HSE06 ΔSCF on r2SCAN+rVV10 geometries predicts that a surface Si atom (bonded to 3 Si, and to I of the adsorbate; 0.4 Å below the adsorbate-free surface's top heavy atom; one of 2 alike) beside intact adsorbed HfI4 on bare Si(100), with buckled dimers (p(2×2)) (coverage 0.85 per nm²) (remark: its lab check passed, but had no case like this) has a BE(Si 2p3/2) relative to E_vac of the surface prior to adsorption (single-line experimental calibration) of 105.15 eV and a XPS chemical shift of Si 2p3/2 from the substrate component of 0.86 eV.
r²SCAN gives a N_i center in monoclinic ZrO2 (P21/c, No. 14) (q = +1) a Zr Bader charge (one atom, 3.5 Å from the defect center) of 2.66 e, an O Bader charge (one atom, 3.9 Å from the defect center) of -1.35 e and an O Bader charge (one atom, 4.8 Å from the defect center) of -1.35 e.
RPBE on r2SCAN geometries predicts that one impact of a neutral 6.8 eV Xe atom on clean (111) surface of platinum (incidence angle 45° from the surface normal, impact parameters 1.31 and 1.61 Å to two top-layer Pt atoms, slab at 0 K, at peak force on the projectile) (remark: not checked against measurements; one trajectory, not a mean) has a potential energy with respect to the substrate at rest and the projectile at infinite separation of 3.49 eV.
r²SCAN predicts that an O atom (bonded to 2 Ga and 1 Zn; 3.60 Å from the defect) at interstitial H (charge -1; as a hydroxyl; nearest metals Ga at 2.5 Å, Ga at 2.6 Å, Zn at 2.6 Å, Ga at 2.8 Å and Zn at 2.9 Å) in amorphous InGaZnO4 cooled from the melt at 270 K/ps (remark: not checked against measurements; a learned potential made the glass; it may ionize in a larger cell; metals trap two of the electrons, and in HSE06 such forms are almost never as stable as charge +1; without the cell's charged background, about 0.2 eV higher per unit of positive charge; with the core hole its sign may differ) has an O 1s BE shift (initial state only) vs. mean O BE of the defect-free film of 0.58 eV and an initial-state oxygen 1s core-electron binding energy minus that of the same atom without the defect of -0.01 eV.
RPBE ΔSCF on r2SCAN+rVV10 geometries predicts that an O atom (bonded to Mo, and to Ti of the surface) of intact adsorbed MoO2Cl2 on clean C54-TiSi2(001) slab (adsorption density 0.64 nm⁻²) (remark: not checked against measurements; the thin slab distorts; the surface is metastable, as it has a lower form; partly dissociated, with a bond stretched by over 18%; at best metastable, as a reacted form is lower) has an O 1s BE shift (after adding the work function of the surface without adsorbates, reference: O attached to Mo in MoO2Cl2 vapor) of -4.77 eV.
HSE predicts that a N_O center in baddeleyite-type HfO2 (substitutional on Wyckoff letter e (multiplicity 4), CN(Hf) = 3, CN(O) = 1, overall mean neighbour distance 2.19 Å) has a closest nitrogen–oxygen distance, charge state +5 of 1.25 Å, an off-centre displacement of the N atom at charge +5 of 1.19 Å, a closest nitrogen–oxygen distance, charge state +4 of 1.33 Å, an off-centre displacement of the N atom at charge +4 of 1.06 Å, a closest nitrogen–oxygen distance, charge state +3 of 1.43 Å and an off-centre displacement of the N atom at charge +3 of 0.90 Å.
RPBE on rescaled r2SCAN geometries gives an isolated [001] nanowire with a diameter of 0.63 nm, made of WSi2 (I4/mmm, No. 139) (modeled as a periodic W6Si12 cell of 18 atoms) (remark: not checked against measurements) an E − E_bulk per atom at 0 K of 1.156 eV per atom and an excess energy per unit nominal surface area at 0 K of 2.12 J/m².
B2GP-PLYP-D3(BJ)//ωB97X-D3(BJ) gives the gas-phase dissociative electron attachment e⁻ + SiMeF3 → SiMeF2 + F⁻ (remark: not checked against measurements) a minimum energy thermochemically required for the reaction at 0 K of 3.64 eV.
a mean-field microkinetic model on rev-vdW-DF2 (worse than guessing on published processes) predicts that the thermal ALD process for Mo3Si with MoCl5 as the first precursor and Si3H8 as the second reactant on Si-terminated Mo3Si(110) (doses: 10 Pa for 2 s then 100 Pa for 10 s, with 5 s purges) (remark: this model missed its lab check; some by-products' volatility is assumed; etching; that may be false, as this functional puts deposition too far uphill; the amount may depend on the film's assumed reach) has a net Mo deposition per ALD cycle at 400 °C of -4.2 atoms/nm² and a net Si deposition per ALD cycle at 400 °C of -1.4 atoms/nm².
DD-PBE0 predicts that interstitial O in amorphous In-Ga-Zn-O with an In:Ga:Zn atomic ratio of 2:1:2 (site relaxing to a peroxide at q = 0, first O: d(O–Zn) = 1.99, 1.99 Å, second O: d(O–Zn) = 1.96 Å, d(O–In) = 2.24 Å) (remark: a learned potential made the glass; not checked against measurements, and a related check on crystals missed; a single hole may be bound too weakly; one site in one model; a lower form of another sort isn't counted) has an effective U parameter (correlation energy) of -1.30 eV.
r2SCAN + a wind-force scattering model gives the exchange of a host Al atom with a neighboring Al vacancy in YAl2 (Fd-3m, No. 227) (2.78 Å hop along (0, -0.25, 0.25) in fractional coordinates) (remark: this method missed its lab check; its sign is often wrong in transition metals) a K (= Z*w·ρ, j ∥ jump direction, negative along the electron flow) of -240 micro-ohm cm.
CCSD(T)//ωB97X-D3(BJ) predicts that the gas-phase dissociative electron attachment e⁻ + GaMe(OEt) → GaMe + OEt⁻ (remark: not checked against measurements) has a minimum energy thermochemically required for the reaction at 0 K of 0.69 eV.
r2SCAN+rVV10 predicts that an unsupported (101) slab of rutile SnO2 (space group P42/mnm) containing 6 cation layers (1 O adsorbed as peroxide per 27 Å² cell on each surface) (remark: not checked against measurements) has a surface energy (mean of both faces, relative to the crystal and free O2 at 0 K) of 2.37 J/m², a formation energy from bulk rutile (P42/mnm) and free O2 molecules at 0 K of 670.9 meV per cation, a peroxide formation energy per added O, referenced to the clean slab and O2 (negative = exothermic) of 0.747 eV, an absolute vacuum-level difference between the two surfaces of 0.00 eV and an IP − IP_bare (each from the bulk valence band edge and averaged over both faces) of 0.86 eV.
r²SCAN gives a N_O center in rhombohedral AlLaO3 (R-3c, No. 167) (ground-state structure at each charge state q) (remark: rough, as the host's stress is far from linear; not checked against measurements) a relaxation volume in charge state 0 of 2.4 Å^3.
GGA-PBEsol gives the step along [011] on the (100) surface of Al (Fm-3m) (unreconstructed, one layer high, from the vicinal (7 -1 1) surface with terraces 9.9 Å wide, mean over the Al atoms with 8 neighbours within 3.41 Å) an outward displacement from the bulk position normal to the vicinal surface of -0.01 Å and an average change from bulk in the lengths of bonds to neighboring atoms of -0.1 %.
transition-state theory on ωB97M-V//r2SCAN+rVV10 gives the reaction O-H* + Hf(NMe2)4 → O-Hf(NMe2)3* + HNMe2 (Hf(NMe2)4 = tetrakis(dimethylamido)hafnium) at a full inhibitor layer of butanethiol (bound by BuSH + OH* → C4H9S* + H2O; 3.1 per nm²) on amorphous Ta2O5 with 4.7 OH per nm² (1.27 nm² cell, gas at 10 Pa) (remark: not checked against measurements; from a constrained structure, not a true saddle; one patch of a glass that a learned potential made; the slab has a lower form; with estimated vibrations) a base-10 logarithm of the per-site net rate in s⁻¹ at 150 °C, assuming no competing reactions of 0.1, a base-10 logarithm of the per-site net rate in s⁻¹ at 250 °C, assuming no competing reactions of -1.1 and a base-10 logarithm of the per-site net rate in s⁻¹ at 350 °C, assuming no competing reactions of -2.0.